Relaxed structures from a DFT study of the reaction SiCl* → Cl* + Si* on Si-terminated TaSi2(10-12) precovered with 11.8 Si per nm²

They can include metastable forms and reference structures, such as a clean host or a free molecule. Learned potentials proposed many of the starting structures, and made any amorphous part.

A slab (Si78Ta27), relaxed in rev-vdW-DF2 with the first 45 atoms held:
105
Lattice="14.3049 0 0 -4.6427 10.6756 0 0 0 25" pbc="T T F"
Si 10.787 1.638 6
Si 6.519 2.264 6.038
Si -0.298 5.197 6
Si 9.74 5.822 6.038
Si 2.923 8.755 6
Si -1.344 9.381 6.038
Si 13.721 0.529 6.488
Si 2.636 4.087 6.488
Si 5.857 7.646 6.488
Ta 8.317 0.564 6.88
Si 4.068 1.101 6.86
Ta 11.538 4.123 6.88
Si 7.289 4.66 6.86
Ta 0.454 7.681 6.88
Si 10.509 8.218 6.86
Ta 0.257 3.004 7.31
Ta 3.478 6.563 7.31
Ta 6.698 10.121 7.31
Ta 1.67 0.107 7.74
Ta 4.891 3.665 7.74
Ta 8.112 7.224 7.74
Si 9.069 3.049 7.759
Si -2.015 6.607 7.759
Si 1.205 10.166 7.759
Si 12.182 1.921 8.132
Si 1.098 5.48 8.132
Si 4.319 9.038 8.132
Si 6.761 2.045 8.581
Si 2.493 2.671 8.62
Si 9.981 5.604 8.581
Si 5.714 6.229 8.62
Si -1.103 9.162 8.581
Si 8.935 9.788 8.62
Si 9.695 0.936 9.069
Si -1.389 4.494 9.069
Si 1.831 8.053 9.069
Si 0.042 1.508 9.442
Si 3.263 5.067 9.442
Si 6.483 8.625 9.442
Ta 4.291 0.971 9.461
Ta 7.512 4.53 9.461
Ta 10.733 8.088 9.461
Ta 10.536 3.411 9.891
Ta -0.548 6.97 9.891
Ta 2.672 10.528 9.891
Si 5.048 3.464 10.298
Ta 0.859 4.081 10.335
Si 8.244 7.007 10.294
Ta 4.078 7.623 10.331
Si -2.832 10.56 10.287
Ta 11.935 0.522 10.356
Si 8.177 2.29 10.738
Si 11.413 5.862 10.665
Si 0.271 9.403 10.742
Si 5.981 6.033 11.129
Si 9.193 9.599 11.138
Si 2.743 2.477 11.159
Si 12.771 3.084 11.194
Si 4.907 10.157 11.195
Si 1.661 6.619 11.27
Si 8.875 4.884 11.65
Si 5.656 1.358 11.654
Si -2.113 8.424 11.668
Ta 0.33 1.399 12.041
Ta 3.527 4.961 11.977
Si 2.447 9.01 11.969
Si -0.728 5.499 12.12
Ta 6.786 8.524 12.109
Si 10.371 1.946 12.178
Ta 9.751 7.359 12.326
Ta 3.215 0.228 12.394
Ta 6.481 3.833 12.421
Ta 11.091 4.502 12.858
Si 4.304 7.378 12.943
Si 12.147 0.328 13.001
Ta 7.822 0.894 12.973
Si 1.078 3.884 12.979
Ta 0.106 7.95 13.073
Si -3.709 9.743 13.23
Si 4.159 2.701 13.253
Si 7.363 6.206 13.311
Si -2.347 6.839 13.628
Si -1.193 2.943 13.695
Si 8.903 3.251 13.703
Si 5.32 10.265 13.681
Si 0.798 10.483 13.657
Si 1.944 5.921 14.066
Si 1.873 1.662 14.207
Si 5.038 5.283 14.189
Si 2.53 8.485 14.31
Si 8.516 8.719 14.34
Si 13.841 0.667 14.745
Si 9.299 6.344 14.715
Si 6.024 7.732 14.749
Si 6.786 3.116 14.889
Si -1.31 10.095 14.917
Si -1.895 4.696 15.159
Si 6.641 0.878 15.459
Si 3.489 2.848 15.542
Si -1.47 7.837 15.501
Si 10.063 4.287 15.615
Si 3.84 10.053 15.607
Si 0.119 6.109 15.779
Si 3.441 5.247 16.022
Si 4.477 0.82 16.557
